Computed values

compound & space group & functional & result \\
\hline
Rb3Lu(AsO4)2 & P-3m1 & DFT (r2SCAN) & basal-plane hole effective mass 4.9 m₀; hole effective mass along the c axis 2.7 m₀ \\
C9H5N & P-1 & r²SCAN+rVV10 & m$_h$ at 13° to [001] 2.4 m₀; hole effective mass m$_h$* at 37° to the [111] axis 8.1 m₀; hole effective mass m$_h$* at 17° to the [1−10] axis 14 m₀ \\
Cm$_2$Ti$_2$O$_5$S$_2$ & #139 & DFT (r2SCAN) & basal-plane hole effective mass 0.58 m₀ \\
orthorhombic barium metasilicate & - & DFT (r2SCAN) & m$_h$* along a 4.5 m₀; hole effective mass along [010] 5.3 m₀; hole effective mass along the c axis 12 m₀ \\
TbTmSi$_2$O$_7$ & #5 & DFT (r2SCAN) & hole effective mass m$_h$* at 3° to the [10−1] axis 1.8 m₀; hole effective mass perpendicular to that direction 4.8 m₀ \\
InCrO$_4$ & #63 & r²SCAN+U & m$_h$* along a 2.8 m₀; hole effective mass along the c axis 7.5 m₀ \\
LaOS & #64 & DFT (r2SCAN) & hole effective mass along the c axis 0.58 m₀; hole effective mass along [010] 0.58 m₀ \\
SrTaO$_2$N (strontium tantalum oxynitride) & #40 & DFT (r2SCAN) & m$_h$* along a 0.67 m₀; hole effective mass along [010] 0.98 m₀; hole effective mass along the c axis 35 m₀ \\
Na$_3$Nd$_2$HoSe$_6$ & #12 & r²SCAN+rVV10 & m* of holes at 5° from the normal to (001) 1.1 m₀; hole effective mass perpendicular to that direction 1.0 m₀ \\
Li$_4$CuNBr$_2$ & #71 & DFT (r2SCAN) & m$_h$* along a 0.41 m₀; hole effective mass along [010] 25 m₀ \\
BaCl2·2H2O & P21/c & DFT (r2SCAN) & m$_h$ at 8° to [001] 3.8 m₀; hole effective mass along [010] 7.7 m₀; hole effective mass at 8° from the normal to the bc plane 8.4 m₀ \\
TlVAsI$_6$ & #149 & r²SCAN+U+rVV10 & basal-plane hole effective mass 6.9 m₀; hole effective mass along the c axis 6.6 m₀ \\